| Crystal | Symmetry | Method | Remark | Heat of formation [eV atom⁻¹] | experiment |
|---|---|---|---|---|---|
| hafnium scandium manganese germanide HfSc$_{2}$Mn$_{3}$Ge$_{3}$ | Amm2 | PET-OMat-S (machine-learned potential) | - | -0.6 | - |
| VNbCSn | P-3m1 | OFR2 | doubtful: it includes the strain energy of another functional's geometry | -0.5 | - |
| In4TeSe2S | Cm | r2SCAN+rVV10 | doubtful: it includes the strain energy of another functional's geometry | -0.6 | - |
| RbAgGaF6 | C2 | HSE06 hybrid DFT | - | -2.2 | - |
| mercury hafnium oxide HgHfO$_{3}$ | R-3c | vdW-DF2 | - | -2.5 | - |
| zirconium titanium silicide ZrTiSi | Fmmm | r2SCAN meta-GGA | - | -0.7 | - |
| RhCu$_{2}$Al$_{3}$ intermetallic | Cmmm | r2SCAN meta-GGA | - | -0.6 | - |
| half-Heusler ZrIrAs | - | HSE06 hybrid DFT | - | -1.2 | - |
| Au$_{2}$Ag$_{3}$In intermetallic | P-6m2 | SOGGA | - | 0.0 | - |
| HfCu$_{2}$ intermetallic | P6/mmm | DFT (PBEsol) | - | -0.2 | - |
| HfZrSc2Ga4Sb4 | I4mm | DFT (PBEsol) | - | -0.5 | - |
| W3Rh | Pm-3m | DFT (PBEsol) | - | 0.1 | - |
| RuPt3Ni2 | P3m1 | LAK | doubtful: it includes the strain energy of another functional's geometry | 0.0 | - |
| chalcopyrite BeGeN$_{2}$ | - | PET-OMat-S (machine-learned potential) | - | -0.7 | - |
| MgZn3O4 | P-43m | DFT (PBEsol) | - | -1.8 | - |
| TiPd$_{2}$Cu intermetallic | I4/mmm | HSE06 hybrid DFT | - | -0.6 | - |
| molybdenum indium carbide Mo$_{2}$InC | P-6m2 | BLYP | - | 0.1 | - |
| potassium rubidium sulfide KRbS | P6$_{3}$/mmc | r2SCAN meta-GGA | - | -1.1 | - |
| barium strontium tin oxide BaSrSnO$_{4}$ | Cmcm | SevenNet-0 (machine-learned potential) | - | -2.4 | - |
| hexagonal Pd$_{2}$Si | - | HSE06 hybrid DFT | - | -0.9 | formation enthalpy = -240 kJ/mol (298 K) |
| Mg$_{2}$ZrIn intermetallic | P4/mmm | revTPSS | doubtful: it includes the strain energy of another functional's geometry | 0.0 | - |
| rhombohedral Ir$_{3}$Te$_{8}$ | - | optB88-vdW | - | -0.1 | - |
| hafnium silicide HfSi | Cmcm | r2SCAN meta-GGA | - | -0.9 | HfSi (Pnma): formation enthalpy = -142 kJ/mol (298 K) |
| CaLaRhPt intermetallic | Amm2 | optB88-vdW | doubtful: it includes the strain energy of another functional's geometry | -0.9 | - |